First-principles data

| compound | case | functional | remark | ⁷⁵As isotropic hyperfine coupling constant a_iso [MHz] | ⁷⁵As dipolar hyperfine coupling A_dip (A∥ = A_iso + 2A_dip) [MHz] |
|---|---|---|---|---|---|
| gallium arsenide GaAs | silicon–vacancy defect pair (Si_As–v_Ga), charge -1, spin 1/2, about Cs symmetry, nucleus: As with 3 Ga at 2.42 to 2.46 Å, 3.74 Å from the atom with the most spin, mean of 2 alike | DD-PBE0 on HSE06 geometries | this charge is never the stable one; the isotropic part lacks core polarization | 91.8 | 11.0 |